[LDA] monoclinic ordered Sn₀.₅Si₁.₅GeC [No. 6], neutral Sn-on-Si antisite (Sn_Si) (site 5 of 6), 32-atom cell, from the pure elements (remark: doubtful: it includes the strain energy of another functional's geometry): formation energy = 0.77 eV
[r2SCAN] PtSnNb₂S₈, neutral Pt-on-Nb antisite (Pt_Nb) (site 2 of 2) in a sheet, 36-atom cell, from the pure elements: formation energy = 2.43 eV
[PBEsol] RuCoGa2 [Fm-3m], (110) surface, 6.2 Å film: density of states within about 0.2 eV of the Fermi level = 1.050 states/eV per atom, spin polarisation near the Fermi level = -38.27 %, largest spin moment on one atom = 0.722 μB
[r2SCAN] orthorhombic Co₅PtAl₂ [No. 38]: density of states within about 0.4 eV of the Fermi level = 0.841 states/eV per atom, spin polarisation near the Fermi level = -64.60 %, largest spin moment on one atom = 1.790 μB
[HSE12s] tetragonal Ba₁₂Al₂Zn [No. 87]: volume = 53.2 Å³ per atom
[HSE06] rhombohedral V₃AgS₆ [No. 148], (112̄0) slab, 5.5 Å film (remark: doubtful): electron affinity = 5.31 eV
[r2SCAN] trigonal tantalum disilicide [No. 153], substitutional Pb impurity at the Ta site (Pb_Ta), 1 in 9: substitution energy = 6.65 eV
[PBEsol] hexagonal FrYO₂ [No. 194], (112̄0) slab, 3.5 Å film: electron affinity = 1.41 eV
[LDA] V2W [P-3m1], (10-10) surface, 7.3 Å film (remark: doubtful: it includes the strain energy of another functional's geometry): surface energy = 3.25 J/m²
[PBEsol] triclinic In₂Al₄PSb₅ [No. 1], neutral vacancy on the In sublattice (V_In) (next to 1 P and 3 Sb), 24-atom cell, from the pure elements (remark: doubtful): formation energy = 2.35 eV
[PBEsol+DMFT] monoclinic Ti₆CN₂O₃ [No. 12], (100) slab, 6.4 Å film: largest lasting moment of a d shell in the paramagnet = 0.196 μB, largest instantaneous moment of a d shell = 1.503 μB, mass enhancement of the quasiparticles = 1.255
[HSE06] NiCo3Al2 [P4/mmm]: calculated band gap = 0.00 eV
[r2SCAN] monoclinic FeCr₂Se₄ [No. 12], (110) slab, 10.2 Å film: calculated band gap = 0.00 eV
[r²SCAN+rVV10] tetragonal NbV₃Cr₂Co₂ [No. 107] (remark: doubtful): density of states within about 0.4 eV of the Fermi level = 0.736 states/eV per atom, spin polarisation near the Fermi level = 64.83 %, largest spin moment on one atom = 1.298 μB
[r²SCAN+rVV10] hexagonal MgAg₆Al [No. 187], neutral N in an interstitial position (Nᵢ), 24-atom cell: density of states within about 0.4 eV of the Fermi level = 0.264 states/eV per atom
[SevenNet-l3i5 (machine-learned potential)] Ba3MgAg2 [P4/mmm]: volume = 38.4 Å³ per atom
[r2SCAN] tetragonal ordered Ba₀.₂₅Sr₀.₇₅InP [No. 107]: calculated band gap = 0.00 eV
[mBEEF] orthorhombic Ru₃PtAl₄ [No. 47]: density of states within about 0.4 eV of the Fermi level = 0.489 states/eV per atom
[PBEsol+DMFT] rhombohedral MnNiSTe [No. 160]: largest lasting moment of a d shell in the paramagnet = 3.969 μB, largest instantaneous moment of a d shell = 4.075 μB
[HSE06] orthorhombic strontium dioxide [No. 63], (100) slab, 7.7 Å film: calculated band gap = 3.88 eV
[r²SCAN+D3(BJ)] tetragonal Ti₂ZnSn [No. 139], (100) slab, 6.0 Å film: surface energy = 1.81 J/m²
[r2SCAN] LaLuTa2O8 [P2], Hf substituting for Ta (site 2 of 2), 1 in 4: lattice constant a = 5.198 Å, lattice constant b = 5.600 Å, lattice constant c = 5.391 Å, mean distance from the doped site to its 6 nearest neighbours = 2.078 Å, change in volume per atom = 0.407 %
[r2SCAN] rhombohedral ordered In₀.₂₅Ga₀.₇₅P₀.₇₅As₀.₂₅ [No. 160], neutral vacancy on the Ga sublattice (V_Ga) (site 1 of 3), 32-atom cell: mean outward shift of the defect site's first shell of neighbours = -0.568 Å, largest shift of a host atom = 2.181 Å
[MACE-MPA-0 (machine-learned potential)] orthorhombic Cs₄CuAg₃O₄ [No. 42]: formation energy = -0.92 eV per atom